Simulation summary

We ran a learned potential on NaW₂SbO₈ (P1, no. 1) (pair: Na Sb) and found that its height of the lowest other order in the smallest cells, or in any if it lies clearly below the crystal, by a learned potential, in cells that it relaxed and DFT didn't is -6 meV per atom.